Computed values

Within PET-OMAD-S (machine-learned potential), tetragonal LaAu₄Pb₃ (space group P4/mmm, #123) is found to have a formation enthalpy of -0.2 eV atom⁻¹.
Within DFT (LDA), orthorhombic C₃H₅Sb₃O₈ (space group Cmc2₁, #36) (remark: doubtful: it includes the strain energy of another functional's geometry) is found to have a formation enthalpy of -0.8 eV atom⁻¹.
tetragonal YRu₂GeP (space group I4mm, #107) was studied in DFT (LDA) (remark: doubtful: it includes the strain energy of another functional's geometry), where its formation enthalpy equals -0.9 eV atom⁻¹.
Within HSE06+D3(BJ), C13H10N4Te5 (space group C2) (remark: doubtful: it includes the strain energy of another functional's geometry) is found to have a formation enthalpy of 0.2 eV atom⁻¹.
Within DFT-r2SCAN, tetragonal BeCu₂PbTe₄ (space group I-4, #82) is found to have a formation enthalpy of -0.2 eV atom⁻¹.
monoclinic BaBiAlS₄ (space group C2/m, #12) was studied in DFT-PBEsol, where its formation enthalpy equals -1.1 eV atom⁻¹.
rhombohedral Ta₂NbB₆ (space group R-3m, #166) was studied in WC (remark: doubtful: it includes the strain energy of another functional's geometry), where its formation enthalpy equals -0.8 eV atom⁻¹.
Within r²SCAN+D3(BJ), triclinic C₁₁H₂₄Cl₆Ga₂Te₂ (space group P-1, #2) is found to have a formation enthalpy of -0.4 eV atom⁻¹.